Compound  Method  Remark  Result
Al0.625Ga0.375As0.5P0.5/AlP heterojunction on GaP(110)  HSE06 + spin-orbit coupling  -  conduction band offset (AlP relative to Al0.625Ga0.375As0.5P0.5) -0.182 eV; valence band offset (Al0.625Ga0.375As0.5P0.5 relative to AlP) 0.652 eV; computed band gap of Al0.625Ga0.375As0.5P0.5 1.72 eV; computed band gap of AlP 2.19 eV
SrTi0.5Sn0.5O3/SrTiO3 heterojunction on SrTiO3(001)  a dielectric-dependent hybrid + spin-orbit coupling  this method failed a lab check: barrier for electrons  conduction band offset (SrTiO3 relative to SrTi0.5Sn0.5O3) -1.25 eV
Al0.1875In0.8125P/InP0.625As0.375 heterojunction on InP(001)  HSE06 + spin-orbit coupling  -  conduction band offset (InP0.625As0.375 relative to Al0.1875In0.8125P) -0.428 eV; valence band offset (Al0.1875In0.8125P relative to InP0.625As0.375) -0.292 eV; computed band gap of Al0.1875In0.8125P 1.68 eV; computed band gap of InP0.625As0.375 0.956 eV
Ga0.25In0.75P/Ga0.375In0.625As heterojunction on InP(110)  HSE06 + spin-orbit coupling  -  conduction band offset (Ga0.375In0.625As relative to Ga0.25In0.75P) -0.292 eV; valence band offset (Ga0.25In0.75P relative to Ga0.375In0.625As) -0.417 eV; computed band gap of Ga0.25In0.75P 1.26 eV; computed band gap of Ga0.375In0.625As 0.553 eV
Ga0.75In0.25As/Al0.1875Ga0.8125As0.125P0.875 heterojunction on GaAs(001)  HSE06 + spin-orbit coupling  -  conduction band offset (Al0.1875Ga0.8125As0.125P0.875 relative to Ga0.75In0.25As) 0.285 eV; valence band offset (Ga0.75In0.25As relative to Al0.1875Ga0.8125As0.125P0.875) 0.458 eV; computed band gap of Ga0.75In0.25As 0.950 eV; computed band gap of Al0.1875Ga0.8125As0.125P0.875 1.69 eV
Ge/Ga0.4375Al0.5625As heterojunction on Ge(110)  HSE06 + spin-orbit coupling  this method failed a lab check: barrier for electrons  conduction band offset (Ga0.4375Al0.5625As relative to Ge) 0.276 eV
Ga0.8125Al0.1875N/Ga0.875Al0.125N heterojunction on Ga0.8125Al0.1875N(0001)  HSE06 + spin-orbit coupling  -  conduction band offset (Ga0.875Al0.125N relative to Ga0.8125Al0.1875N) -0.0704 eV; computed band gap of Ga0.8125Al0.1875N 3.60 eV; computed band gap of Ga0.875Al0.125N 3.50 eV
Zn0.8125Cd0.1875Se0.8125Te0.1875/MgSe heterojunction on InP(001)  HSE06 + spin-orbit coupling  -  conduction band offset (MgSe relative to Zn0.8125Cd0.1875Se0.8125Te0.1875) 0.579 eV; valence band offset (Zn0.8125Cd0.1875Se0.8125Te0.1875 relative to MgSe) 1.17 eV; computed band gap of Zn0.8125Cd0.1875Se0.8125Te0.1875 1.78 eV; computed band gap of MgSe 3.52 eV
Ge0.125Si0.875/Ge0.34375Si0.65625 heterojunction on Si(001)  HSE06 + spin-orbit coupling  -  conduction band offset (Ge0.34375Si0.65625 relative to Ge0.125Si0.875) 0.0804 eV; valence band offset (Ge0.125Si0.875 relative to Ge0.34375Si0.65625) -0.227 eV; computed band gap of Ge0.125Si0.875 1.02 eV; computed band gap of Ge0.34375Si0.65625 0.875 eV
MgSe/MgS heterojunction on MgS0.375Se0.625(001)  HSE06 + spin-orbit coupling  -  conduction band offset (MgS relative to MgSe) 0.150 eV; valence band offset (MgSe relative to MgS) 0.646 eV; computed band gap of MgSe 3.54 eV; computed band gap of MgS 4.33 eV
MgS/Ga0.3125Al0.6875As heterojunction on Ge(110)  HSE06 + spin-orbit coupling  this method failed a lab check: barrier for electrons  conduction band offset (Ga0.3125Al0.6875As relative to MgS) -0.0965 eV
Ga0.125Al0.875P/Al0.8125In0.1875P heterojunction on AlP0.9375Sb0.0625(001)  HSE06 + spin-orbit coupling  -  conduction band offset (Al0.8125In0.1875P relative to Ga0.125Al0.875P) 0.0816 eV; valence band offset (Ga0.125Al0.875P relative to Al0.8125In0.1875P) -0.0440 eV; computed band gap of Ga0.125Al0.875P 2.16 eV; computed band gap of Al0.8125In0.1875P 2.19 eV
Hg0.6875Cd0.0625Mg0.25S0.6875Te0.3125/Zn0.375Cd0.0625Mg0.5625Se0.8125Te0.1875 heterojunction on ZnTe(110)  HSE06 + spin-orbit coupling  -  conduction band offset (Zn0.375Cd0.0625Mg0.5625Se0.8125Te0.1875 relative to Hg0.6875Cd0.0625Mg0.25S0.6875Te0.3125) 1.12 eV; valence band offset (Hg0.6875Cd0.0625Mg0.25S0.6875Te0.3125 relative to Zn0.375Cd0.0625Mg0.5625Se0.8125Te0.1875) 0.384 eV; computed band gap of Hg0.6875Cd0.0625Mg0.25S0.6875Te0.3125 0.714 eV; computed band gap of Zn0.375Cd0.0625Mg0.5625Se0.8125Te0.1875 2.22 eV
β-Ga1.75In0.25O3/β-In0.5Al0.5GaO3 heterojunction on β-Ga2O3(010)  a dielectric-dependent hybrid + spin-orbit coupling  -  conduction band offset (β-In0.5Al0.5GaO3 relative to β-Ga1.75In0.25O3) 0.102 eV; computed band gap of β-Ga1.75In0.25O3 4.85 eV; computed band gap of β-In0.5Al0.5GaO3 4.69 eV
CdSe/InAs on InAs(110)  HSE06 + spin-orbit coupling  this method failed a lab check: barrier for electrons  conduction band offset (InAs relative to CdSe) -0.281 eV
ZnSe/MgS heterojunction on ZnSe(001)  HSE06 + spin-orbit coupling  -  conduction band offset (MgS relative to ZnSe) 0.579 eV; valence band offset (ZnSe relative to MgS) 1.64 eV; computed band gap of ZnSe 2.32 eV; computed band gap of MgS 4.54 eV
AlP/Al0.25In0.75P heterojunction on GaAs(001)  HSE06 + spin-orbit coupling  -  conduction band offset (Al0.25In0.75P relative to AlP) 0.475 eV; valence band offset (AlP relative to Al0.25In0.75P) -0.359 eV; computed band gap of AlP 1.89 eV; computed band gap of Al0.25In0.75P 2.00 eV
In0.0625Al0.9375As/In0.5625Al0.4375P on GaAs(001)  HSE06 + spin-orbit coupling  -  conduction band offset (In0.5625Al0.4375P relative to In0.0625Al0.9375As) 0.0579 eV; valence band offset (In0.0625Al0.9375As relative to In0.5625Al0.4375P) 0.222 eV; computed band gap of In0.0625Al0.9375As 1.92 eV; computed band gap of In0.5625Al0.4375P 2.20 eV
β-Ga2O3/β-Ga1.5In0.5O3 heterojunction on β-In0.25Ga1.75O3(−201)  a dielectric-dependent hybrid + spin-orbit coupling  -  conduction band offset (β-Ga1.5In0.5O3 relative to β-Ga2O3) -0.0403 eV; computed band gap of β-Ga2O3 4.80 eV; computed band gap of β-Ga1.5In0.5O3 4.54 eV
In0.0625Al0.9375As0.5625Sb0.4375/InP heterojunction on InP(001)  HSE06 + spin-orbit coupling  -  conduction band offset (InP relative to In0.0625Al0.9375As0.5625Sb0.4375) -0.613 eV; valence band offset (In0.0625Al0.9375As0.5625Sb0.4375 relative to InP) 0.464 eV; computed band gap of In0.0625Al0.9375As0.5625Sb0.4375 1.53 eV; computed band gap of InP 1.38 eV
β-Ga1.75Al0.25O3/β-Al0.5In0.25Ga1.25O3 heterojunction on β-Ga1.75Al0.25O3(001)  a dielectric-dependent hybrid + spin-orbit coupling  -  conduction band offset (β-Al0.5In0.25Ga1.25O3 relative to β-Ga1.75Al0.25O3) -0.0175 eV; computed band gap of β-Ga1.75Al0.25O3 5.30 eV; computed band gap of β-Al0.5In0.25Ga1.25O3 5.20 eV
In0.0625Ga0.9375As0.125P0.875/In0.375Al0.125Ga0.5As heterojunction on GaAs(001)  HSE06 + spin-orbit coupling  -  conduction band offset (In0.375Al0.125Ga0.5As relative to In0.0625Ga0.9375As0.125P0.875) -0.290 eV; valence band offset (In0.0625Ga0.9375As0.125P0.875 relative to In0.375Al0.125Ga0.5As) -0.345 eV; computed band gap of In0.0625Ga0.9375As0.125P0.875 1.70 eV; computed band gap of In0.375Al0.125Ga0.5As 1.07 eV
InSb0.8125P0.1875/InSb heterojunction on InP0.25Sb0.75(110)  HSE06 + spin-orbit coupling  -  conduction band offset (InSb relative to InSb0.8125P0.1875) 0.238 eV; computed band gap of InSb0.8125P0.1875 0.141 eV
GaAs0.125P0.625Sb0.25/GaAs heterojunction on GaAs(110)  HSE06 + spin-orbit coupling  -  conduction band offset (GaAs relative to GaAs0.125P0.625Sb0.25) -0.336 eV; valence band offset (GaAs0.125P0.625Sb0.25 relative to GaAs) 0.0920 eV; computed band gap of GaAs0.125P0.625Sb0.25 1.55 eV; computed band gap of GaAs 1.30 eV